Formula	Case	Functional	Remark	Result
a-In–Ga–Zn–O with cation ratio In:Ga:Zn = 1:3:6	O atom (bonded to 2 Ga and 1 Zn; 2.93 Å from the defect) at interstitial H (charge -1; as H on metal; nearest metals Zn at 1.6 Å, Zn at 1.8 Å, Ga at 2.5 Å, Zn at 3.1 Å and Zn at 3.3 Å)	HSE06 on r2SCAN geometries	such values missed their lab check; a learned potential made the glass; usually not the lowest form at this charge	quadrupole coupling C_Q of ¹⁷O 4.90 MHz
a-In–Ga–Zn–O with cation ratio In:Ga:Zn = 4:1:1	O atom (bonded to 3 In and 1 Zn at 1.99 to 2.23 Å), defect-free, quenched sample 6	HSE06 on r2SCAN geometries	such values missed their lab check; a learned potential made the glass	quadrupole coupling C_Q of ¹⁷O -2.44 MHz
a-In–Ga–Zn–O with cation ratio In:Ga:Zn = 1:2:1	O atom (bonded to 2 In and 2 Ga; 3.45 Å from the defect) at an O vacancy with one H 3.9 Å away (charge -1; as H on metal; the missing O was bonded to 1 In, 2 Ga and 1 Zn; the metals nearest to the vacant site are Ga at 1.8 Å, In at 2.0 Å, In at 2.2 Å, Zn at 2.5 Å and In at 3.2 Å)	LAK on r2SCAN geometries	such values missed their lab check; a learned potential made the glass; the structure isn't a minimum in HSE06; metals trap two of the electrons, and in HSE06 such forms are almost never as stable as charge +1	quadrupole coupling C_Q of ¹⁷O 3.37 MHz
amorphous indium gallium oxide with an atomic In:Ga ratio of 2:1	O atom (bonded to 3 In; 3.15 Å from the defect) at an O vacancy holding two H (charge +2; as one H on metal and a hydroxyl; the missing O was bonded to 1 In and 2 Ga; nearest metals Ga at 2.0 Å, Ga at 2.1 Å, In at 2.4 Å, In at 3.0 Å and Ga at 3.7 Å)	r²SCAN	such values missed their lab check; a learned potential made the glass	quadrupole coupling C_Q of ¹⁷O 5.56 MHz; field-gradient asymmetry η 0.70
amorphous form of Ga₂O₃	O atom (bonded to 3 Ga; 3.39 Å from the defect) at an O vacancy holding one H (charge -1; as H on metal; the missing O was bonded to 3 Ga; nearest metals Ga at 1.4 Å, Ga at 1.7 Å, Ga at 2.1 Å, Ga at 3.1 Å and Ga at 3.5 Å)	HSE06 on r2SCAN geometries	such values missed their lab check; a learned potential made the glass; metals trap two of the electrons	quadrupole coupling C_Q of ¹⁷O 4.01 MHz
amorphous indium zinc oxide with an atomic In:Zn ratio of 2:1	O atom (bonded to 3 In and 1 Zn at 2.04 to 2.41 Å), defect-free, quenched sample 7	HSE06 on r2SCAN geometries	such values missed their lab check; a learned potential made the glass; the sign means little, as η is near 1	quadrupole coupling C_Q of ¹⁷O -3.42 MHz
a-In–Ga–Zn–O with cation ratio In:Ga:Zn = 2:3:1	O atom (bonded to 2 Ga and 1 Zn; 2.74 Å from the defect) at an O vacancy holding one H (charge -1; as H on metal; the missing O was bonded to 3 In; nearest metals In at 1.8 Å, In at 2.3 Å, In at 2.5 Å, Zn at 2.9 Å and Ga at 3.0 Å)	HSE06 on r2SCAN geometries	such values missed their lab check; a learned potential made the glass; metals trap two of the electrons, and in HSE06 such forms are almost never as stable as charge +1	quadrupole coupling C_Q of ¹⁷O 4.79 MHz
amorphous In-Ga-Zn oxide (In:Ga:Zn = 2:1:1)	O atom (bonded to 3 In and 1 Zn at 2.00 to 2.28 Å), defect-free, quenched sample 8	HSE06 on r2SCAN geometries	such values missed their lab check; a learned potential made the glass	quadrupole coupling C_Q of ¹⁷O 2.85 MHz
amorphous In-Ga oxide (In:Ga = 1:5)	O atom (bonded to 4 Ga; 3.86 Å from the defect) at interstitial H (charge -1; as a hydroxyl; nearest metals Ga at 2.2 Å, In at 2.6 Å, Ga at 2.8 Å, Ga at 2.8 Å and Ga at 3.1 Å)	LAK on r2SCAN geometries	such values missed their lab check; a learned potential made the glass; metals trap two of the electrons, and in HSE06 such forms are almost never as stable as charge +1; includes a lasting rearrangement of the glass	quadrupole coupling C_Q of ¹⁷O -2.31 MHz
amorphous gallium zinc oxide with an atomic Ga:Zn ratio of 2:1	O atom (bonded to 2 Ga and 1 Zn; 3.60 Å from the defect) at interstitial H (charge -1; as a hydroxyl; nearest metals Ga at 2.4 Å, Zn at 2.7 Å, Ga at 2.8 Å, Ga at 3.0 Å and Ga at 3.0 Å)	r²SCAN	such values missed their lab check; a learned potential made the glass; metals trap two of the electrons	quadrupole coupling C_Q of ¹⁷O 5.73 MHz; field-gradient asymmetry η 0.14
a-In–Ga–Zn–O with cation ratio In:Ga:Zn = 5:1:6	O atom (bonded to 3 In and 1 Zn; 3.98 Å from the defect) at an O vacancy holding two H (charge 0; as two H on metals; the missing O was bonded to 4 Zn; nearest metals Zn at 1.9 Å, Zn at 1.9 Å, Zn at 1.9 Å, Zn at 2.2 Å and Ga at 3.5 Å)	r²SCAN	such values missed their lab check; a learned potential made the glass	quadrupole coupling C_Q of ¹⁷O 2.23 MHz; field-gradient asymmetry η 0.56
a-In–Ga–Zn–O with cation ratio In:Ga:Zn = 3:1:1	O atom (bonded to 3 In and 1 Ga; 3.01 Å from the defect) at an O vacancy (charge +2; the missing O was bonded to 3 In and 1 Zn; nearest metals In at 2.2 Å, In at 2.4 Å, Zn at 2.7 Å, In at 2.7 Å and Zn at 2.9 Å)	r²SCAN	such values missed their lab check; a learned potential made the glass	quadrupole coupling C_Q of ¹⁷O 1.25 MHz; field-gradient asymmetry η 0.51
a-In–Ga–Zn–O with cation ratio In:Ga:Zn = 1:3:2	O atom (bonded to 2 Ga and 1 Zn; 3.50 Å from the defect) at an O vacancy holding two H (charge +2; as one H on metal and a hydroxyl; the missing O was bonded to 1 Ga and 3 Zn; nearest metals Zn at 1.8 Å, Zn at 1.9 Å, Ga at 2.2 Å, Zn at 2.9 Å and Ga at 3.3 Å)	HSE06 on r2SCAN geometries	such values missed their lab check; a learned potential made the glass	quadrupole coupling C_Q of ¹⁷O -4.32 MHz
amorphous In-Ga-Zn oxide (In:Ga:Zn = 2:1:3)	O atom (bonded to 2 In and 2 Zn at 1.94 to 2.47 Å), defect-free, quenched sample 6	HSE06 on r2SCAN geometries	such values missed their lab check; a learned potential made the glass	quadrupole coupling C_Q of ¹⁷O -2.99 MHz
amorphous indium gallium oxide with an atomic In:Ga ratio of 1:2	O atom (bonded to 1 In and 2 Ga; 3.12 Å from the defect) at an O vacancy holding two H (charge +2; as one H on metal and a hydroxyl; the missing O was bonded to 2 In and 1 Ga; nearest metals Ga at 1.9 Å, In at 2.7 Å, Ga at 3.0 Å, Ga at 3.2 Å and In at 3.4 Å)	r²SCAN	such values missed their lab check; a learned potential made the glass	quadrupole coupling C_Q of ¹⁷O 4.15 MHz; field-gradient asymmetry η 0.77
a-In–Ga–Zn–O with cation ratio In:Ga:Zn = 5:1:3	O atom (bonded to 1 In, 1 Ga and 2 Zn at 1.86 to 2.16 Å), defect-free, quenched sample 5	HSE06 on r2SCAN geometries	such values missed their lab check; a learned potential made the glass	quadrupole coupling C_Q of ¹⁷O -2.11 MHz
amorphous indium gallium oxide with an atomic In:Ga ratio of 3:1	O atom (bonded to 3 In and 1 Ga at 1.86 to 2.45 Å), defect-free, quenched sample 7	r²SCAN	such values missed their lab check; a learned potential made the glass	quadrupole coupling C_Q of ¹⁷O 2.47 MHz; field-gradient asymmetry η 0.84
amorphous gallium zinc oxide with an atomic Ga:Zn ratio of 5:1	O atom (bonded to 3 Ga; 3.82 Å from the defect) at interstitial H (charge -1; as a hydroxyl; nearest metals Ga at 2.4 Å, Zn at 2.5 Å, Zn at 2.5 Å, Ga at 2.6 Å and Ga at 2.7 Å)	LAK on r2SCAN geometries	such values missed their lab check; a learned potential made the glass; metals trap two of the electrons; includes a lasting rearrangement of the glass	quadrupole coupling C_Q of ¹⁷O 4.90 MHz
amorphous Ga-Zn oxide (Ga:Zn = 1:1)	O atom (bonded to 2 Ga and 1 Zn; 2.01 Å from the defect) at an O vacancy (charge +2; the missing O was bonded to 1 Ga and 2 Zn; nearest metals Zn at 2.5 Å, Zn at 2.5 Å, Ga at 2.8 Å, Ga at 3.1 Å and Ga at 3.4 Å)	LAK on r2SCAN geometries	such values missed their lab check; a learned potential made the glass; includes a lasting rearrangement of the glass	quadrupole coupling C_Q of ¹⁷O 4.31 MHz
a-In–Ga–Zn–O with cation ratio In:Ga:Zn = 2:1:2	O atom (bonded to 2 In, 1 Ga and 1 Zn; 3.79 Å from the defect) at an O vacancy (charge 0; the missing O was bonded to 1 In, 1 Ga and 1 Zn; nearest metals Ga at 1.7 Å, Zn at 1.8 Å, Zn at 2.6 Å, In at 2.9 Å and Ga at 3.7 Å)	LAK on r2SCAN geometries	such values missed their lab check; a learned potential made the glass	quadrupole coupling C_Q of ¹⁷O -2.85 MHz
amorphous gallium zinc oxide with an atomic Ga:Zn ratio of 1:2	O atom (bonded to 2 Ga and 1 Zn; 3.79 Å from the defect) at interstitial H (charge +1; as a hydroxyl; nearest metals Zn at 2.3 Å, Zn at 2.4 Å, Ga at 2.6 Å, Zn at 2.7 Å and Zn at 3.1 Å)	LAK on r2SCAN geometries	such values missed their lab check; a learned potential made the glass; includes a lasting rearrangement of the glass	quadrupole coupling C_Q of ¹⁷O 3.54 MHz
amorphous indium zinc oxide with an atomic In:Zn ratio of 5:1	O atom (neighbours Zn at 1.97 Å (which has 4 O), In at 2.10 Å (5 O), Zn at 2.10 Å (4 O), In at 2.33 Å (6 O); 1.61 Å from the defect) at an O vacancy (charge +2; the missing O was bonded to 1 In and 2 Zn; nearest metals Zn at 2.0 Å, Zn at 2.1 Å, In at 2.3 Å, Zn at 3.2 Å and In at 3.6 Å)	HSE06 on r2SCAN geometries	such values missed their lab check; a learned potential made the glass; the sign means little, as η is near 1	quadrupole coupling C_Q of ¹⁷O -2.74 MHz; field-gradient asymmetry η 0.87
amorphous InGaZnO4	O atom (bonded to 2 In and 1 Ga; 3.07 Å from the defect) at interstitial H (charge -1; as a hydroxyl; nearest metals Ga at 2.6 Å, Ga at 2.7 Å, In at 2.9 Å, Ga at 3.0 Å and Ga at 3.4 Å)	LAK on r2SCAN geometries	such values missed their lab check; a learned potential made the glass; metals trap two of the electrons, and in HSE06 such forms are almost never as stable as charge +1; includes a lasting rearrangement of the glass	quadrupole coupling C_Q of ¹⁷O 4.75 MHz
amorphous indium zinc oxide with an atomic In:Zn ratio of 1:2	O atom (bonded to 1 In and 3 Zn; 3.75 Å from the defect) at an O vacancy (charge +2; the missing O was bonded to 1 In and 3 Zn; nearest metals Zn at 2.5 Å, In at 2.8 Å, Zn at 2.9 Å, Zn at 3.0 Å and Zn at 3.1 Å)	HSE06 on r2SCAN geometries	such values missed their lab check; a learned potential made the glass	quadrupole coupling C_Q of ¹⁷O -2.14 MHz
amorphous In-Ga-Zn oxide (In:Ga:Zn = 1:4:1)	O atom (bonded to 2 Ga and 2 Zn; 3.05 Å from the defect) at an O vacancy (charge 0; the missing O was bonded to 1 In, 1 Ga and 2 Zn; nearest metals Zn at 1.7 Å, In at 1.7 Å, Zn at 1.8 Å, Ga at 2.4 Å and Ga at 3.6 Å)	LAK on r2SCAN geometries	such values missed their lab check; a learned potential made the glass	quadrupole coupling C_Q of ¹⁷O 4.84 MHz
amorphous In-Zn oxide (In:Zn = 1:5)	O atom (bonded to 4 Zn; 3.19 Å from the defect) at an O vacancy (charge +2; the missing O was bonded to 4 Zn; nearest metals Zn at 2.2 Å, Zn at 2.2 Å, Zn at 2.3 Å, Zn at 2.6 Å and In at 2.9 Å)	LAK on r2SCAN geometries	such values missed their lab check; a learned potential made the glass	quadrupole coupling C_Q of ¹⁷O 4.36 MHz
a-In–Ga–Zn–O with cation ratio In:Ga:Zn = 3:1:2	O atom (bonded to 3 In, 1 Ga and 1 Zn; to 2 In, 1 Ga and 1 Zn without the defect; 2.77 Å from the defect) at an O vacancy with one H 4.4 Å away (charge -1; as H on metal; the missing O was bonded to 3 In; the metals nearest to the vacant site are In at 1.5 Å, In at 2.2 Å, Ga at 2.5 Å, In at 2.7 Å and In at 3.5 Å)	LAK on r2SCAN geometries	such values missed their lab check; a learned potential made the glass; it may ionize in a larger cell; metals trap two of the electrons, and in HSE06 such forms are almost never as stable as charge +1; includes a lasting rearrangement of the glass	quadrupole coupling C_Q of ¹⁷O -3.07 MHz
a-In–Ga–Zn–O with cation ratio In:Ga:Zn = 1:1:2	O atom (bonded to 1 Ga and 2 Zn; 3.75 Å from the defect) at an O vacancy with one H 4.8 Å away (charge -1; as H on metal; the missing O was bonded to 1 In and 2 Zn; the metals nearest to the vacant site are In at 1.4 Å, Zn at 2.0 Å, Zn at 2.5 Å, Zn at 3.1 Å and Zn at 3.3 Å)	r²SCAN	such values missed their lab check; a learned potential made the glass; metals trap two of the electrons, and in HSE06 such forms are almost never as stable as charge +1	quadrupole coupling C_Q of ¹⁷O 4.95 MHz; field-gradient asymmetry η 0.48
amorphous In-Ga-Zn oxide (In:Ga:Zn = 3:2:1)	O atom (neighbours Ga at 1.93 Å (which has 4 O), In at 2.17 Å (5 O), In at 2.19 Å (5 O), In at 2.20 Å (5 O); 3.79 Å from the defect) at an O vacancy holding one H (charge +1; as H on metal; the missing O was bonded to 3 In; nearest metals In at 2.0 Å, In at 2.5 Å, In at 3.2 Å, In at 3.3 Å and Ga at 3.5 Å)	r²SCAN	such values missed their lab check; a learned potential made the glass	quadrupole coupling C_Q of ¹⁷O -2.37 MHz; field-gradient asymmetry η 0.68
a-In–Ga–Zn–O with cation ratio In:Ga:Zn = 1:1:4	O atom (bonded to 1 Ga and 3 Zn; 3.91 Å from the defect) at interstitial H (charge +1; as a hydroxyl; nearest metals Zn at 2.3 Å, Ga at 2.4 Å, Zn at 2.5 Å, Ga at 2.6 Å and Zn at 3.1 Å)	LAK on r2SCAN geometries	such values missed their lab check; a learned potential made the glass; includes a lasting rearrangement of the glass	quadrupole coupling C_Q of ¹⁷O 2.74 MHz
amorphous gallium zinc oxide with an atomic Ga:Zn ratio of 1:5	O atom (bonded to 1 Ga and 2 Zn; 1.59 Å from the defect) at interstitial H (charge -1; as a hydroxyl; nearest metals Zn at 2.4 Å, Ga at 2.4 Å, Zn at 2.5 Å, Zn at 2.7 Å and Zn at 2.7 Å)	r²SCAN	such values missed their lab check; a learned potential made the glass; metals trap two of the electrons, and in HSE06 such forms are almost never as stable as charge +1; includes a lasting rearrangement of the glass	quadrupole coupling C_Q of ¹⁷O 3.93 MHz; field-gradient asymmetry η 0.42